DFT results

formula  symmetry  theory  formation energy [eV per atom]
SrLaAgTe3  P2_1/m, no. 11  PET-OMat-S+D3(BJ) (machine-learned potential)  -1.3